At the PW91 level, Ti4Nb2CN5 [P-3m1] (remark: doubtful: it includes the strain energy of another functional's geometry) shows a ΔH_f of -1.6 eV per atom. According to r2SCAN, As3 Ga6 P2 Sb1 [P3m1, trigonal] has a ΔH_f of 0.0 eV per atom. At the PBE+D3(BJ) level, Ge1 S1 Se3 Sn1 [P3m1, trigonal] shows a ΔH_f of -0.3 eV per atom. At the rVV10 level, Nb1 S4 W1 [P-6m2, hexagonal] shows a ΔH_f of -1.0 eV per atom.